Computed values

Calculations on GaAs (F-43m) with Pb replacing 3.12% of the Ga atoms (6.9×10²⁰ cm⁻³) (neutral dopants in a periodic supercell, undoped r2SCAN lattice parameters, without SOC) with TASK on r²SCAN geometries (remark: not checked against measurements) yield a calculated mean energy of the majority-spin Pb s level in the gap (above the valence band edge) of 1.32 eV, a calculated bottom of the majority-spin Pb s level in the gap (above the valence band edge) of 0.98 eV, a calculated top of the majority-spin Pb s level in the gap (above the valence band edge) of 1.43 eV, a filling of the majority-spin Pb s level in the gap of 93 % and a share on Pb of the majority-spin Pb s level in the gap of 27 %. With r²SCAN+rVV10, we obtain for diamond(111), with one H on each top C atom, after adsorbing 9.1 O per nm² (0.88 nm² cell) (remark: this method missed its lab check on level shifts) a highest occupied level of the slab's upper half (relative to vacuum) of -4.95 eV and a lowest unoccupied level of the slab's upper half (relative to vacuum) of -0.51 eV. With HSE06 on r²SCAN geometries, we obtain for a Zn atom (bonded to 4 O; 2.80 Å from the defect) at interstitial H (charge -1; as H on metal; nearest metals Zn at 1.6 Å, Zn at 1.7 Å, Zn at 2.8 Å, Zn at 2.8 Å and Ga at 3.0 Å) in a-In–Ga–Zn–O with cation ratio In:Ga:Zn = 2:1:3 (remark: such values missed their lab check; a learned potential made the glass; usually not the lowest form at this charge) a quadrupole coupling C_Q of ⁶⁷Zn of 24.3 MHz. With r²SCAN+rVV10, we obtain for a surface Al atom (bonded to 3 N, and to N of the adsorbate; 0.1 Å below the adsorbate-free surface's top heavy atom; one of 2 alike) beside intact adsorbed N2H4 on clean AlN(10-10) slab (coverage 1.08 per nm²) a shortest bond length Al-N of 1.79 Å, a longest bond length Al-N of 1.89 Å and a bond length Al-N (to the adsorbate) of 2.08 Å. With ωB97M-V/SMD//B3LYP-D4, we obtain for the aqueous cleavage of the Si-O bond of Si(OSiH3)2(O⁻)-OSiH3 (a cluster model of SiO2 in an alkali) by F⁻ (3 further explicit waters, etchant at 1 mol/L, associative path) (remark: this method missed its lab check; a structure keeps a stray imaginary mode; continuum solvation is poor at so high a charge) a Gibbs energy of the second transition state relative to the separated reactants (Si-O forms and Si-O breaks, 25 °C) of 75.2 kJ/mol. Calculations on an interstitial H atom in CdTe (net spin 1 μB at charge 0 and 0 μB at charge -1) with HSE06 + one-dimensional multiphonon theory (remark: one charge is never the lowest (negative U); one vibration describes it poorly; from an extrapolated curve; such values missed their lab check badly, and real capture can be far faster) yield a direct multiphonon capture cross-section at 300 K (hole capture at charge -1) of 1.8e-14 cm², a direct multiphonon capture cross-section at 150 K (hole capture at charge -1) of 1.3e-14 cm², a direct multiphonon capture cross-section at 450 K (hole capture at charge -1) of 1.9e-14 cm², a direct multiphonon capture coefficient at 300 K (hole capture at charge -1) of 2.4e-07 cm³/s and an activation energy of the capture cross-section near 300 K (hole capture at charge -1) of 0.01 eV. With rev-vdW-DF2, we obtain for the surface reaction SiH2Br2_ads → SiH2Br_ads + Br_ads on single-crystal Mo(111) (remark: it probably has a faster way to split; the saddle is mainly another motion than the bond's breaking; further bonds break past the saddle) a Br-Si distance in the transition state (breaking bond) of 2.28 Å, a magnitude of the transition state's imaginary frequency (rigid slab) of 118 cm-1, a net Bader charge on the adsorbate in the transition state of -0.17 e and a zero-point correction to the forward barrier of -0.03 eV. With rev-vdW-DF2, we obtain for CH3CH(CH3)OH* → CH3CH(CH3)O* + H* on Si/Ti-terminated Ti5Si3(0001) (remark: not checked against measurements; the program warned about an electronic state) a reaction energy (each species adsorbed separately) of -2.98 eV. Calculations on O vacancy in the vicinity of the a-SiO2/a-La2O3 interface (1.5 Å into the amorphous SiO2 from interface 2, at a site bonded to 1 La + 2 Si, Fermi level at the VBM of amorphous La2O3, against O2 molecules) with HISS (remark: one site in one model; includes a wider rearrangement of the stack; not converged with the cell's size; not checked against measurements) yield a formation energy (charge +2) of -0.58 eV, a formation energy (charge +1) of 2.24 eV and a formation energy (charge 0) of 5.42 eV. Calculations on Pt replacing Ti in antiferrodistortive TiSrO3 (charge -1, spin 1/2, about C1 symmetry) with DD-PBE0 on HSE06 geometries (remark: some of the distortion may be the host's own) yield a net spin on all the O atoms of 0.28 electrons, a net spin on all the Pt atoms of 0.59 electrons, a net spin on all the Sr atoms of -0.01 electrons and a net spin on all the Ti atoms of 0.14 electrons. With DFT (r2SCAN), we obtain for polar o-ZrO2 co-doped on the cation sublattice with Si (3.12%) and Sn (3.12%) (stress-free, one quasi-random Zr30SiSnO64 cell) (remark: not checked against measurements) a mean optical permittivity of 4.95. Calculations on a substitutional S impurity complexed with a substitutional Zn impurity in Si (net spin 1 μB at charge +1 and 0 μB at charge 0) with DD-r²SCAN (remark: such values missed their lab check) yield a vertical emission energy if radiative (electron capture at charge +1) of 1.00 eV and a vertical photoionization energy (hole release from charge +1) of 0.15 eV. With HSE06 ΔSCF on r²SCAN+rVV10 geometries, we obtain for a C atom (in C5H9O2; bonded to 2 C and O) of reacted acetylacetone (enol) (turned into C5H9O2 (with H from the slab, on Si)) on α-cristobalite SiO2(101) with surface Si-H at 4.9 per square nanometre (coverage 0.61 per nm²) (remark: not checked against measurements; other products may be lower) a core-level C 1s binding-energy shift (relative to C bonded to O and 2 C in gaseous Hacac, 1.31, 1.38 and 1.49 Å from its heavy neighbours) of -1.49 eV. With HSE06 on r²SCAN geometries, we obtain for a Zn atom (bonded to 5 O; 3.78 Å from the defect) at an O vacancy holding one H (charge +1; as H on metal; the missing O was bonded to 1 In and 2 Ga; nearest metals Ga at 1.9 Å, In at 2.1 Å, Ga at 2.4 Å, Zn at 2.8 Å and In at 3.6 Å) in amorphous In-Ga-Zn oxide (In:Ga:Zn = 1:2:1) (remark: such values missed their lab check; a learned potential made the glass; the sign means little, as η is near 1) a quadrupole coupling C_Q of ⁶⁷Zn of -10.4 MHz. With DFT (r2SCAN), we obtain for an O atom (bonded to 3 Ga; to 4 Ga without the defect; 3.60 Å from the defect) at interstitial H (charge -1; as a hydroxyl; nearest metals Ga at 2.5 Å, Zn at 2.5 Å, Ga at 2.5 Å, Ga at 2.5 Å and Ga at 2.7 Å) in amorphous In-Ga-Zn oxide (In:Ga:Zn = 1:4:1) (remark: such values missed their lab check; a learned potential made the glass; metals trap two of the electrons, and in HSE06 such forms are almost never as stable as charge +1; includes a lasting rearrangement of the glass; the sign means little, as η is near 1) a quadrupole coupling C_Q of ¹⁷O of -4.42 MHz and a field-gradient asymmetry η of 0.94. Calculations on a Ga atom (with a share of the trapped electrons; neighbours O at 1.86, 1.94 and 1.94 Å; nearest metal Ga at 2.54 Å; 4.01 Å from the defect) at interstitial H (charge -1; as a hydroxyl; nearest metals Ga at 2.3 Å, Ga at 2.3 Å, Zn at 3.0 Å, Ga at 3.0 Å and Ga at 3.1 Å) in amorphous Ga-Zn-O with Ga:Zn = 5:1 with DFT (r2SCAN) (remark: such values missed their lab check; a learned potential made the glass; the structure isn't a minimum in HSE06; metals trap two of the electrons) yield a quadrupole coupling C_Q of ⁷¹Ga of -24.5 MHz and a field-gradient asymmetry η of 0.54.